Computed values

We ran DFT-r2SCAN on Zn3(BO3)2 (Pnnm) and found that its E$_{form}$ is -2.0 eV per atom.
When ZnSb2O4 (P42/mbc) is calculated with r2SCAN+D4, the E$_{form}$ is -1.5 eV per atom.
We ran DFT-r2SCAN on Na3Ce2Th (P-3m1) and found that its E$_{form}$ is 0.1 eV per atom.
When Ni6InPo2 (I4mm) is calculated with DFT-r2SCAN, the E$_{form}$ is 0.0 eV per atom.
We ran DFT-r2SCAN on Pt$_2$Zr$_3$P$_4$ (#164) and found that its E$_{form}$ is -1.1 eV per atom.
We ran DFT-r2SCAN on NiCoSi$_4$ (#123) (no spin) and found that its E$_{form}$ is -0.4 eV per atom.
When Ni3Sb2Se2 (P-3m1) is calculated with DFT-r2SCAN, the E$_{form}$ is -0.3 eV per atom.
We ran DFT-r2SCAN on LaIr3 (R-3m) and found that its E$_{form}$ is -0.6 eV per atom.
When RuTcThP$_2$ (#62) is calculated with DFT-r2SCAN, the E$_{form}$ is -1.0 eV per atom.
When Ru$_2$LaP (#63) is calculated with DFT-r2SCAN, the E$_{form}$ is -0.8 eV per atom.
We ran DFT-r2SCAN on PbBiO$_5$P (#12) and found that its E$_{form}$ is -1.9 eV per atom.
When Nb$_3$F$_7$ (#174) is calculated with DFT-r2SCAN, the E$_{form}$ is -2.7 eV per atom.
When YOBr (P4/nmm) is calculated with r2SCAN+D4, the E$_{form}$ is -3.3 eV per atom.
When Pb$_2$Li$_4$RbCl$_{13}$ (#1) is calculated with r2SCAN+rVV10, the E$_{form}$ is -1.5 eV per atom.
When Li2BeSiO4 (C2221) is calculated with DFT-r2SCAN, the E$_{form}$ is -2.8 eV per atom.
We ran DFT-PBE on Ta$_2$Ce$_3$Si$_3$ (#193) and found that its E$_{form}$ is -0.4 eV per atom.